[r²SCAN] V_O defect in the vicinity of the interface between a-Al₂O₃ and the (112̄0) surface of ZnO, 2.1 Å from interface 1 on the amorphous Al₂O₃ side, site bound to 3 Al, Fermi energy at the ZnO valence band edge, chemical potential from molecular O₂ (remark: one site in one model; not converged with the cell's size; a lower structure may be missing; not checked against measurements): formation energy, charge state +2 = 0.67 eV